DFT results

At the r2SCAN+D3 level, rutile manganese(II) fluoride (remark: D3 may have made this false; in its own antiferromagnetic order) shows a magnetic moment of 0.00 μ_B/atom. At the RPBE level, braunite Mn7SiO12 (remark: in its own antiferromagnetic order) shows a magnetic moment of 0.00 μ_B/atom. According to HSE06, Ti3GeC2 MAX phase has a magnetic moment of 0.00 μ_B/atom. At the vdW-DF2 level, FeSi-type cobalt monosilicide shows a magnetic moment of 0.00 μ_B/atom. At the HSE06+D3 level, niobium iron antimonide [F-43m, #216] shows a magnetic moment of 0.00 μ_B/atom. At the HSEsol level, pentavanadium trisilicide [I4/mcm, #140] shows a magnetic moment of 0.00 μ_B/atom. According to BLYP, pyrophanite (manganese titanate) (remark: in its own antiferromagnetic order) has a magnetic moment of 0.00 μ_B/atom. According to HSE06, Fe2Ge3 [P-4c2, #116] has a magnetic moment of 0.01 μ_B/atom. According to vdW-DF-cx, Tb3Fe5O12 [Ia-3d] (remark: 4f moments left out) has a magnetic moment of 0.25 μ_B/atom. As measured, it has a saturation moment per atom of 0.91 μB (garnet, saturation moment at 0 K). At the r2SCAN+D4 level, KEuSiS4 [P21] shows a magnetic moment of 0.86 μ_B/atom. According to vdW-DF3-opt2, NbCo3 [P6_3mc, #186] has a magnetic moment of 0.47 μ_B/atom. Measurements on NbCo3 (C15, Fd-3m) find a saturation moment per atom of 0.128 μB. According to PBE, rock-salt CoO [Fm-3m] (remark: in its own antiferromagnetic order) has a magnetic moment of 0.00 μ_B/atom. At the optB86b-vdW level, rock-salt MnO [Fm-3m] (remark: in its own antiferromagnetic order) shows a magnetic moment of 0.00 μ_B/atom. At the HSEsol level, delta-vanadium nitride (remark: in its own antiferromagnetic order) shows a magnetic moment of 0.00 μ_B/atom. According to rev-vdW-DF2, hexagonal Mn5Si3 has a magnetic moment of 0.17 μ_B/atom. According to PBE+D3, Na7Co2O6 [C2/c, #15] (remark: in its own antiferromagnetic order) has a magnetic moment of 0.00 μ_B/atom.